| formula | symmetry | functional | result |
|---|---|---|---|
| monoclinic Pt₃Rh₄Ru₂ | C2/m | DFT-r2SCAN | states at the Fermi level per eV per atom of its element (Ru 4d) 1.16; states at the Fermi level per eV per atom of its element (Rh 4d) 1.03; states at the Fermi level per eV per atom of its element (Pt 5d) 0.69 |
| BaAg2IrBr8 | P-1 | r2SCAN+rVV10 | states at the Fermi level per eV per atom of its element (Ag 4d) 0.68; states at the Fermi level per eV per atom of its element (Ba 5d) 0.012; states at the Fermi level per eV per atom of its element (Ir 5d) 1.14; states at the Fermi level per eV per atom of its element (Br 4p) 0.51 |